Compound & System & Functional & Remark & Result \\
\hline
dissociation of adsorbed C$_{2}$H$_{5}$ into adsorbed CH$_{3}$ and CH$_{2}$ on the (101) surface of θ-CuAl$_{2}$, Al/Cu-terminated & - & harmonic transition-state theory on rev-vdW-DF2 & this method missed its lab check on barriers & log10 k$_{f}$(200 °C) in s⁻¹ -7.0; log10 k$_{f}$(300 °C) in s⁻¹ -3.5; log10 k$_{f}$(400 °C) in s⁻¹ -1.0; lg(k$_{rev}$/s⁻¹) at 300 °C, site-normalised, unit coverages -0.9 \\
reaction Ir(C2H4)2(Cp)* → Ir(C2H4)(Cp)* + C2H4* on Ir(111) precovered with 3.7 NH per nm² & surface cell area 1.61 nm² & harmonic transition-state theory on r²SCAN+rVV10//rev-vdW-DF2 & the same calculation in rev-vdW-DF2 missed its lab check on clean surfaces' barriers; the layer has a lower arrangement that the search missed; the search may have missed a lower arrangement of the layer; a lower path, on which other bonds change too, may exist; DFT didn't follow the whole path; may be too fast, as any rise to the separated fragments isn't counted & log10 k$_{f}$(200 °C) in s⁻¹ -6.8; log10 k$_{f}$(300 °C) in s⁻¹ -3.6; log10 k$_{f}$(400 °C) in s⁻¹ -1.3; decadic logarithm of the reactive sticking coefficient at 300 °C in the absence of blocking by the layer -11.7 \\
reaction Ru(chd)(CO)3* → Ru(CO)3* + chd* on Ru(0001) precovered with 7.5 CO per nm² & 1.59 nm² cell, chd: 1,3-cyclohexadiene & harmonic transition-state theory on rev-vdW-DF2 & this method missed its lab check on clean surfaces' barriers; the barrier may be too high, as the path starts above the reactants' lowest state; the path may rise further; only an estimate, as no saddle converged; may be too fast, as any rise to the separated fragments isn't counted & log10 k$_{f}$(200 °C) in s⁻¹ -13.8; log10 k$_{f}$(300 °C) in s⁻¹ -9.0; log10 k$_{f}$(400 °C) in s⁻¹ -5.6; decadic logarithm of the reactive sticking coefficient at 300 °C in the absence of blocking by the layer -0.9 \\
reaction cyclo[CH(Si)CHCHCHCH]* → (Cp)* + Si* on Co/Si-terminated CoSi2(110) & - & harmonic transition-state theory on rev-vdW-DF2 & this method missed its lab check on barriers & log10 k$_{f}$(200 °C) in s⁻¹ 6.1; log10 k$_{f}$(300 °C) in s⁻¹ 7.2; log10 k$_{f}$(400 °C) in s⁻¹ 8.1; lg(k$_{rev}$/s⁻¹) at 300 °C, site-normalised, unit coverages 8.5 \\